Calculated properties

With PBEsol, we obtain for K9Te3H2F [P-3m1] a conduction-band effective mass of 0.46 m_e.
With PBEsol+D3(BJ), we obtain for the layered hexagonal AlN(10-10) surface (film 17.2 angstroms in thickness) (remark: doubtful: it includes the strain energy of another functional's geometry) an E_surf of 2.47 J/m2.
Calculations on the Na2TeO3(100) surface [No. 28] (film 21.2 angstroms in thickness) with r2SCAN yield a mean nearest-neighbour distance of 2.027 Å and a geometric slab thickness excluding atomic radii of 18.75 Å.
With TASK, we obtain for ordered Sn0.25Si0.5Ge0.25O2 [No. 2] a conduction-band effective mass of 0.39 m_e.
With PBEsol, we obtain for the (11-20) surface of CrNi3 [P-6m2] (4.9 Å film) (remark: doubtful) a magnetic moment per atom of 0.50 μB/atom.
With HSE06@PBE, we obtain for the alpha-Li2O(111) surface (film 7.9 angstroms in thickness) an IP of 5.21 eV.
Calculations on a sheet of epsilon-InSe [No. 187] (layer number N = 1) with r2SCAN+rVV10 yield a conduction-band effective mass of 0.20 m_e.
Calculations on the rock-salt ZrN(110) surface (film 11.4 angstroms in thickness) with SevenNet-l3i5 (machine-learned potential) yield an E_surf of 2.25 J/m2.